| formula | system | method | remark | average bond length in cation layer 1 from the surface (averaged over both surfaces) [Å] | average bond length in cation layer 2 from the surface (averaged over both surfaces) [Å] | average bond length in cation layer 3 from the surface (averaged over both surfaces) [Å] |
|---|---|---|---|---|---|---|
| a free-standing (100) film of 6 cation layers cut from antipolar orthorhombic (Pbca) Hf0.5Zr0.5O2 | indexed on a 10.0 × 5.2 × 5.1 Å cell, Hf and Zr in alternate planes, at +3% biaxial strain, bare | r2SCAN+rVV10 | not checked against measurements | 2.081 | 2.161 | 2.166 |